We ran r2SCAN meta-GGA on amorphous TaN with one added Ag atom (relaxed from the largest voids, mean over sites) (remark: a learned potential made the glass) and found that its Bader charge of Ag at rest is -0.01 e, its Bader volume of Ag at its equilibrium site is 17.5 Å³, its magnetic moment on Ag at its relaxed site is 0.0 μ_B and its shortest Ag–X distance (X = any atom), relaxed geometry is 2.36 Å.